Calculations on La4Cu6MnS10 (P-1) with DFT (PBE) yield a magnetic moment per atom of 0.24 μB per atom.